We ran DFT-HSE06 on SrAuH (P6̄m2, No. 187) and found that its calculated least direct gap is 3.15 eV.